According to rev-vdW-DF2, a sheet of AuBr in P42/ncm (4 layers) has a theoretical band gap E$_g$ of 1.42 eV. According to PBE, a (0001) slab of aluminum (Al) (around 12 angstroms thick, outermost aluminum swapped out for copper) has a theoretical band gap E$_g$ of 0.00 eV. According to PBE, the ferroelectric LN(11$\bar{2}$0) surface (10.3 Å thin film) has a theoretical band gap E$_g$ of 3.13 eV. Experimentally, bulk LiNbO3 (R3c) has an optical gap of 3.8 eV (optical absorption). At the PBEsol level, Rb$_2$N$_2$O$_3$Se$_3$ in Pm, monoclinic shows a theoretical band gap E$_g$ of 1.32 eV. At the PBE level, Ga$_3$PAs$_2$ in Imm2, orthorhombic shows a theoretical band gap E$_g$ of 0.47 eV. According to HSE06, the (110) surface of CsCl-type RbBr in Pm-3m (11.5 Å film) has a theoretical band gap E$_g$ of 4.73 eV. In experiments on bulk RbBr (rocksalt, Fm-3m), the band gap is 7.4 eV. According to WC, ordered Sc$_{0.5}$In$_{0.5}$N in P4/mmm, tetragonal has a theoretical band gap E$_g$ of 0.45 eV. According to PBE+D3, the ordered HgSe$_{0.5}$Te$_{0.5}$(11$\bar{2}$0) surface in R3m, rhombohedral (9.0 Å thin film) has a theoretical band gap E$_g$ of 0.94 eV. At the r2SCAN level, the ordered ScTa$_{0.5}$Nb$_{0.5}$O$_4$(001) surface in Immm, orthorhombic (6.8 Å thin film) shows a theoretical band gap E$_g$ of 3.47 eV. According to PBE, ordered Cs$_{0.5}$Rb$_{0.5}$Cl$_{0.5}$Br$_{0.5}$ in P4/mmm, tetragonal has a theoretical band gap E$_g$ of 4.37 eV. According to HSE06@PBE, the ordered Ga$_{0.8}$Al$_{0.2}$P(100) surface in I$\bar{4}$, tetragonal (17.4 Å thin film) has a theoretical band gap E$_g$ of 1.86 eV. At the PBEsol level, the SnSi$_2$Ge$_3$(11$\bar{2}$0) surface in P3m1, trigonal (4.1 Å layer with hydrogen surface passivation) shows a theoretical band gap E$_g$ of 1.94 eV.